DFT results

## BaLa3(BO3)4 [R32]
DFT (r2SCAN) results
remark: has imaginary modes
maximum imaginary frequency in the phonon spectrum (given as negative): -53 cm^-1

## La3As5O12 [I-43m]
DFT (r2SCAN) results
remark: has imaginary modes
maximum imaginary frequency in the phonon spectrum (given as negative): -131 cm^-1
maximum phonon wavenumber: 771 cm^-1

## CsLi₂N₃H₆ [Cmcm, no. 63]
r²SCAN+rVV10 results
remark: has imaginary modes
maximum imaginary frequency in the phonon spectrum (given as negative): -145 cm^-1
maximum phonon wavenumber: 3498 cm^-1
highest zone-centre LO frequency: 3497 cm^-1

## SrAg2F4 [C2/m]
DFT (r2SCAN) results
remark: has imaginary modes
maximum imaginary frequency in the phonon spectrum (given as negative): -23 cm^-1
maximum phonon wavenumber: 391 cm^-1
highest zone-centre LO frequency: 391 cm^-1

## SO₂Cl₂ [Fdd2, no. 43]
r²SCAN+rVV10 results
remark: has imaginary modes
maximum imaginary frequency in the phonon spectrum (given as negative): -32 cm^-1
maximum phonon wavenumber: 1427 cm^-1
highest zone-centre LO frequency: 1427 cm^-1

## KMoO₆P [Fddd, no. 70]
DFT (r2SCAN) results
remark: has imaginary modes
maximum imaginary frequency in the phonon spectrum (given as negative): -22 cm^-1
maximum phonon wavenumber: 1202 cm^-1
highest zone-centre LO frequency: 1202 cm^-1

## Cu8O8(NO3) [Fmm2]
DFT (r2SCAN) results
remark: has imaginary modes
maximum imaginary frequency in the phonon spectrum (given as negative): -40 cm^-1

## Sr3Fe2MoO9 [C2/m]
r²SCAN+U results
remark: has imaginary modes
maximum imaginary frequency in the phonon spectrum (given as negative): -37 cm^-1
maximum phonon wavenumber: 824 cm^-1